Computed values

With HSE06 on r²SCAN geometries, we obtain for a Ga atom (bonded to 4 O; to 5 O without the defect; 3.66 Å from the defect) at an O vacancy (charge +2; the missing O was bonded to 1 In and 2 Zn; nearest metals Zn at 1.9 Å, Zn at 2.3 Å, In at 2.4 Å, Zn at 3.3 Å and In at 3.3 Å) in melt-quenched amorphous InGaZnO₄ (quench rate 270 K/ps) (remark: such values missed their lab check; a learned potential made the glass) a ⁷¹Ga C_Q of 28.7 MHz. Calculations on a 2-atom Ru cluster on bare distorted cubic TaN(100) (minimum-energy configuration found, non-reacted with the surface) with GGA-PBEsol (remark: the same calculation in r2SCAN+rVV10 missed its lab check; rests on an intact structure that is metastable against reacting with the surface; a soft, vacancy-free slab, unlike the real crystal) yield an Eb/n relative to isolated adatoms (positive = attractive) of 0.32 eV and an E_detach (one atom to an isolated adatom) of 0.64 eV. With r²SCAN, we obtain for tetragonal (P42/nmc) Hf0.5Zr0.5O2 with La on 6.25% of the cation sites and compensating vacancies on 1.56% of the O sites (clamped to the polar phase's (111) plane at -3% biaxial strain, in its own lowest orientation, one quasi-random Hf15Zr15La2O63 cell) (remark: not checked against measurements; the tetragonal cell is distorted, and is tetragonal only on average) a mean optical dielectric constant of 4.66. With HSE, we obtain for a B dopant on a C site (B_C) in 3C-SiC (lowest-energy configuration for each charge state) (remark: it may have changed its form; not checked against measurements) a formation enthalpy change of the defect in charge state 0 with uniaxial loading along [110] to -1% strain, preferred orientation of -21 meV. With r²SCAN+rVV10, we obtain for F on S's site in free-standing monolayer 1T-PtS2 a charge state with the lowest formation energy at midgap EF of 0.00 e. Calculations on free-standing monolayer phosphorene with an Sb adatom with HSE (remark: not checked against measurements) yield a ΔHf (neutral, Δμ_Sb = 0, bulk Sb reference) of 1.94 eV. Calculations on SiHN(CH₃)₂(ads) on HfSi(210) (Si-term., b < c < a) with r²SCAN+rVV10//rev-vdW-DF2 (remark: the same calculation in rev-vdW-DF2 missed its lab check) yield a formation energy relative to CH₄(g), NH₃(g), SiH₄(g) and H₂(g) of 0.35 eV. Calculations on the surface reaction PF(ads) → F(ads) + P(ads) on Al/Ni-terminated NiAl(110) with harmonic transition-state theory on r²SCAN+rVV10//rev-vdW-DF2 (remark: the same calculation in rev-vdW-DF2 missed its lab check on barriers; the saddle is mainly another motion than the bond's breaking) yield a lg(k_fwd/s⁻¹) at 200 °C of 6.0, a lg(k_fwd/s⁻¹) at 300 °C of 7.2, a lg(k_fwd/s⁻¹) at 400 °C of 8.1 and a 300 °C reverse rate constant per site at unit coverages, log10(k/s⁻¹) of 1.4. With r²SCAN on r²SCAN+rVV10 geometries, we obtain for one Ar atom in a-Ta₂O₅ (at the migration bottleneck of one glass model, inside a ring with 5 Ta and 5 O members, centred 1.99 Å from the nearest atom before gas insertion, tightest contact 2.47 Å from guest Ar to host O) (remark: not checked against measurements; a learned potential made the glass; bonds of the glass change) a permeation energy barrier ΔE_perm (top of the easiest pathway through the glass, with the free gas as zero) of 3.56 eV and an ETS − E_min for diffusion (TS: highest point of the easiest path through the glass, min: lowest-energy site) of 3.07 eV. Calculations on a free-standing (111) film of 5 cation layers cut from non-polar orthorhombic (Pbcn) ZrO2 (indexed on a 5.0 × 5.6 × 5.2 Å cell, with 2 × (O replaced by NH) on each face per 48 Å² cell) with r²SCAN+rVV10 (remark: not checked against measurements; the Pbcn crystal isn't quite a minimum; it may have no barrier to the lower form; only metastable) yield an effective coordination number (ECoN) of cation layer 1, counted from the surface (average of the two surfaces) of 4.7, an effective coordination number (ECoN) of cation layer 2, counted from the surface (average of the two surfaces) of 5.7 and an effective coordination number (ECoN) of cation layer 3, counted from the surface (average of the two surfaces) of 5.7. With scalar-relativistic CCSD(T), we obtain for the Cu + Ga system (two neutral atoms in free space) (lowest-lying state found, measured from the free-atom dissociation limit) (remark: not checked against measurements; less sure, as one determinant describes the pair poorly) an interaction energy at a separation of 0.7 Å of 453.1 eV, an interaction energy at a separation of 0.9 Å of 163.3 eV and an interaction energy at a separation of 1 Å of 97.87 eV. Calculations on the reaction [C6H6N]* + Mo(NtBu)2(NMe2)2 → NMe2* + [C6H6N]Mo(NtBu)2(NMe2) (Mo(NtBu)2(NMe2)2 = bis(tert-butylimido)bis(dimethylamido)molybdenum) at a full inhibitor layer of aniline (bound by aniline + OH* → C6H6N* + H2O; 4.5 per nm²) on a-Al₂O₃ with an OH site density of 7.2 sites/nm² (at a gas pressure of 10 Pa, in a 1.11 nm² simulation cell) with transition-state theory on rev-vdW-DF2//r²SCAN+rVV10 (remark: not checked against measurements; a higher saddle may lie on the way; a surface atom is drawn up, over an unknown barrier; an inhibitor lifts off the surface, over an unknown barrier; crowded by its periodic images; from a constrained structure, not a true saddle; includes a rearrangement of the surface; one patch of a glass that a learned potential made; the slab has a lower form; the top may be a constrained point on the way into the layer; with estimated vibrations) yield an Arrhenius activation energy Ea with the adsorbed state as initial state, T = 250 °C of 3.10 eV and a log10 of the first-order rate constant for reaction of the adsorbed species, in s⁻¹, at 250 °C of -19.8. Calculations on a N interstitial (Nᵢ) in B₄C [Cm, No. 8] with r²SCAN (remark: the spin is unsure; a lower state may be missing) yield a number of unpaired electrons (q = 0) of 1, a number of unpaired electrons (q = -1) of 0.0 and a local magnetic moment on the N atom in charge state 0, within its PAW sphere of 0.39 Bohr magnetons. Calculations on an O atom (bonded to 2 In and 2 Ga at 1.90 to 2.27 Å) in amorphous mixed oxide of indium, gallium and zinc in the atomic proportions 4:1:1 (no defects, quench #4) with HSE06 on r²SCAN geometries (remark: such values missed their lab check; a learned potential made the glass) yield a ¹⁷O quadrupole coupling C_Q (eQV_zz/h) of 4.12 MHz. Calculations on the conversion of surface-bound Al(CH₃)₃F and MoOF₃ into surface-bound Al(CH₃)₂F and MoO(CH₃)F₃ on Mo(110) with rev-vdW-DF2 (remark: this method missed its lab check; a lower minimum lies just before the saddle; only an estimate, as no saddle converged; further bonds break past the saddle) yield a ΔE‡ from the separately adsorbed reactants of 0.31 eV. Calculations on a vacancy of O next to a vacancy of O in hexagonal La2O3 [P-3m1] (charge +1, spin 1/2, on the O site with 6 La at a mean 2.73 Å and the O site with 4 La at a mean 2.39 Å, about Cs symmetry, nucleus: La with 6 O at 2.33 to 2.74 Å, 6.69 Å from the atom with the most spin) with HSE (remark: hardly checked against measurements for such a metal; the orbital term is left out, and may be large; the isotropic part lacks core polarization) yield an isotropic hyperfine constant a_iso of ¹³⁹La of 82.1 MHz and a lanthanum-139 axial hyperfine parameter b (with A∥ = a + 2b) of 14.6 MHz. With optB88-vdW//rev-vdW-DF2, we obtain for the reaction Ti(N(CH3)2)2(NH2)(Cp)* + H* → Ti(N(CH3)2)(NH2)(Cp)* + HN(CH3)2* on N/Ti-terminated TiN(100) (remark: this method puts whole depositions too far uphill) a ΔrE for separately adsorbed species of -1.08 eV. With PBEsol ΔSCF on r²SCAN+rVV10 geometries, we obtain for a Si atom (in I3Si; bonded to 3 I, and to Ru of the surface) of reacted SiI4 (split into I3Si (on Ru) and I (on Ru)) on H_fcc/Ru(0001) at θ_H = 1 (areal coverage of 0.99 per square nanometer) (remark: its lab check passed, but had no case like this; other products may be lower) a Si 2p3/2 core-level binding energy relative to EF (calibrated against one experimental peak) of 100.90 eV. Calculations on CH₂CHCHCH₂O* dissociation to CH₂CHCHCH₂* + O* at the (111) surface of rhodium with harmonic transition-state theory on RPBE//rev-vdW-DF2 yield a lg(k_fwd/s⁻¹) at 200 °C of 6.4, a lg(k_fwd/s⁻¹) at 300 °C of 7.7, a lg(k_fwd/s⁻¹) at 400 °C of 8.6 and a 300 °C reverse rate constant per site at unit coverages, log10(k/s⁻¹) of 1.7. With r²SCAN+rVV10, we obtain for o-Hf₀.₅Zr₀.₅O₂ (Pca2₁, polar) with 1.56% of O sites vacant and uncompensated ((001) film, in-plane biaxial strain +2%, a single quasi-random Hf₁₆Zr₁₆O₆₃ configuration) an average Born effective charge of Hf of 5.28 e, an average Born effective charge of Zr of 5.20 e and an average Born effective charge of O of -2.66 e. Calculations on a-Ta₅₄Al₃₆C₁₀ (quenched from the melt) with r²SCAN on PBEsol geometries (remark: a learned potential made the glass) yield an approximate relative weight of Ta states in the projected DOS at EF of 94 %, an approximate relative weight of Al states in the projected DOS at EF of 5 % and an approximate relative weight of C states in the projected DOS at EF of 2 %. With r²SCAN, we obtain for an H atom (neighbours Zn at 1.62 Å (which has 3 O), Zn at 1.64 Å (3 O); nearest O at 2.60 and 2.81 Å) at an O vacancy holding one H (charge 0; as H on metal; the missing O was bonded to 3 Zn; nearest metals Zn at 1.6 Å, Zn at 1.7 Å, Zn at 2.8 Å, Zn at 3.1 Å and In at 3.2 Å) in amorphous In-Zn oxide (In:Zn = 1:2) (remark: not checked against measurements; a learned potential made the glass; this form is never the stable one in HSE06) an isotropic hyperfine constant A_iso of ¹H of 9.3 MHz, a weakest principal hyperfine coupling to the hydrogen-1 nucleus of 7.7 MHz, an A_mid(¹H) (hyperfine principal value of intermediate magnitude) of 8.0 MHz and a ¹H A-tensor principal value (largest by absolute value) of 12.1 MHz. Calculations on sphalerite-type Al₀.₆₇Sc₀.₃₃N with 8.33% Be occupancy of the cation sites and 8.33% O occupancy of the anion sites (σ = 0, single SQS configuration, Al₂₈Sc₁₆Be₄N₄₄O₄) with GGA-PBEsol (remark: not checked against measurements) yield a lattice parameter a of 4.508 angstrom. With HSE, we obtain for Ti on Si's site in diamond cubic Si [Fd-3m] (charge -1, spin 1/2, about D2d symmetry, nucleus: Si with 4 Si at 2.33 to 2.36 Å, 3.89 Å from the atom with the most spin, mean of 8 alike) (remark: sensitive to the k-mesh) a ∫(ρ↑ − ρ↓) dV over the atom's Voronoi cell of 0.006 electrons, an atomic s spin population ρs (PAW sphere) of 0.002 electrons and a p-orbital spin population in the atom's PAW sphere of 0.002 electrons. With a collision-limit estimate on r²SCAN-D4//PBE0-D3(BJ), we obtain for the gas-phase reaction Mg(SiMe3)2 → Mg(SiMe3) + SiMe3 (remark: not checked against measurements) a log10 k∞ (s⁻¹), upper bound, 200 °C of -3.1, a log10 k∞ (s⁻¹), upper bound, 300 °C of 0.7 and a log10 k∞ (s⁻¹), upper bound, 400 °C of 3.4. With r²SCAN + spin-orbit coupling, we obtain for AgCa [Cmcm, No. 63] (remark: not checked against measurements) a ħ²ω_p² (Drude, E ∥ a) of 19.3 eV², a ħ²ω_p² (Drude, E ∥ b) of 21.3 eV² and a squared Drude plasma frequency (ħω_p)² along c of 35.5 eV². With DD-PBE0, we obtain for Cl on O's site in amorphous In-Ga oxide (In:Ga = 1:5) (at an O site originally bonded to Ga at 1.84 Å, Ga at 1.84 Å, Ga at 1.92 Å) (remark: a learned potential made the glass; not checked against measurements; one site in one model; includes a lasting rearrangement of the glass) an incorporation energy of ½Cl₂ into the O vacancy (initial charge 0, final charge +1, Fermi energy at the CBM, negative if exothermic) of -0.89 eV and an incorporation energy of ½Cl₂ into the O vacancy (initial charge +2, final charge +1, Fermi energy at the CBM, negative if exothermic) of -3.64 eV. With RPBE on rescaled r²SCAN geometries, we obtain for an isolated [110] wire in vacuum, 0.57 nm in diameter, of AlRh [Pm-3m, No. 221] (wire stoichiometry Al₄Rh₄, 8 atoms in the 1D unit cell) (remark: not checked against measurements) an energy ΔE above the bulk crystalline phase (T = 0 K) of 1.339 eV per atom and an effective surface energy γ_eff at 0 K (excess energy per nominal area) of 2.23 J m⁻². With r²SCAN, we obtain for the CsCl-type RuAl(110) / 4 atomic planes of hcp Ti(0001) / CsCl-type RuAl(110) junction (listed from the bottom up, matched at 6:10:6 surface cells, strained by up to 1.1%, each crystal's close-packed rows turned from the last one's by 19° then 19°) (remark: this method missed its lab check; an idealized interface) a work of adhesion of the interface between Ti and the upper RuAl of 4.53 J m⁻². With ωB97M-V//ωB97X-D3(BJ), we obtain for the gas-phase abstraction Ru(EtCp)2 + OH → Ru(cyclo[C(CH2CH2)CHCHCHCH])(EtCp) + H2O (remark: this method missed its lab check on activation energies) an activation enthalpy at 298 K relative to the separated reactants on the doublet surface of -8.2 kJ mol⁻¹. With B3LYP-D4/C-PCM, we obtain for the first transition state in the aqueous cleavage of the Si-N bond of Si(OH)3-NH2 (a cluster model of silicon nitride) by OH⁻ (3 further explicit waters, etchant at 1 mol/L, associative path; at this point: Si-O forms) an interatomic distance r(Si-N) for the bond to the departing group of 1.731 angstrom, an absolute value of the imaginary frequency of 131 cm^-1, a silicon–oxygen separation along the forming bond of 2.499 angstrom and a ∠(incoming group···central atom–leaving group) of 79 degrees. Calculations on ordered Be-for-Ga substitution (1 per 8 Ga sites) in GaAs [F-43m, No. 216] (electrically neutral F-43m cell of Ga₇BeAs₈, shear loading along [11-2] on (111), fully relaxed apart from the imposed shear) with r²SCAN yield a Be-As bond length (most elongated bond of this type) under a shear strain of 17.5% of 2.332 angstrom, a Be-As bond length (most elongated bond of this type) under a shear strain of 21% of 2.347 angstrom, a Be-As bond length (most elongated bond of this type) under a shear strain of 24.5% of 2.364 angstrom, a Be-As bond length (most elongated bond of this type) under a shear strain of 28% of 2.383 angstrom, a Be-As bond length (most elongated bond of this type) under a shear strain of 31.5% of 2.403 angstrom and a Be-As bond length (most elongated bond of this type) under a shear strain of 35% of 2.426 angstrom.